Simulation summary

Within SCAN, Ta3PdZn2 (P4/mmm) is found to have a near-Fermi-level density of states (DOS, window half-width ≈ 0.2 eV) of 0.512 states/eV per atom.

Na2SrAsF (P4/mmm, no. 123) was studied in LDA, where its Debye characteristic temperature from elastic data equals 362.5 K.